HSE06@PBE gives trigonal SnSi₅C₆ in P3m1 (-3% uniaxial strain along [11-20]) a computed Eg of 1.15 eV. SevenNet-0 (machine-learned potential) gives monoclinic PNb₂VO₁₀ in Pm a lowest zone-centre optic mode frequency (negative when imaginary) of -296.7 cm⁻¹. Measurements on unstrained Si3N4 (α, P31c) find a = 7.753, c = 5.618 Å (X-ray diffraction) and a density of 3.19 g/cm³ (powder, X-ray density, X-ray diffraction). DFT (PBEsol) gives alpha-trisilicon tetranitride (+1% uniaxial strain along [1-100]) a lattice parameter a of 7.826 Å, a c of 5.624 Å, a density of 3.144 g/cm³, a mean nearest-neighbour (NN) spacing of 1.734 Å, a shortest center-to-vertex distance in the N coordination polyhedron of 1.727 Å and a distance from nitrogen to the furthest atom in its first coordination sphere of 1.756 Å. MACE-MPA-0 (machine-learned potential) predicts that an isolated sheet of HfSSe (+3.2% uniaxial strain along a shortest lattice vector, other dimensions held) has a lowest zone-centre optic mode frequency (negative when imaginary) of 106.0 cm⁻¹.